DFT results

Task: estimate the r²SCAN+rVV10 result for RbV₂OTe₂ (space group P4/mmm).
Answer: density 5.47 g/cm³, energy relative to the most stable decomposition products -55 meV atom⁻¹, cohesive energy 4.50 eV atom⁻¹ and N(EF) 0.36 per eV per atom

Q: What does DFT-PBE give for NaBa₂O (space group Cmme)?
A: The formation energy from the elements is -1.32 eV atom⁻¹.

Q: What does DFT-PBE give for La₄Mg₂PtGe₃ (space group Immm)?
A: The net spin moment is 0.00 Bohr magnetons per atom.

Q: What does DFT-PBE give for SrCuAl₂Si (space group P4/nmm)?
A: The net spin moment is 0.00 Bohr magnetons per atom.

Q: What does DFT-PBE give for La₂MnH₇ (space group P3m1)?
A: The net spin moment is 0.00 Bohr magnetons per atom.

Q: What does DFT (r2SCAN) give for cobalt tetrafluoride (CoF₄) (space group P2₁/c)?
A: The net spin moment is 0.60 Bohr magnetons per atom.

Q: What does the learned potential PET-MAD, at its own relaxed structure and not DFT's give for Pb₂PO₄I (space group Pc)?
A: The V0 (MLIP-relaxed structure) is 19.30 Å^3/atom, the MLFF-predicted E_form after MLFF relaxation is -1.789 eV atom⁻¹ and the ΔE_MLIP vs. competing phases (all phases MLIP-relaxed) is 54 meV atom⁻¹.

Q: What does DFT (r2SCAN) give for Fe₄GaN₅ (space group I4̄)?
A: The net spin moment is 0.00 Bohr magnetons per atom.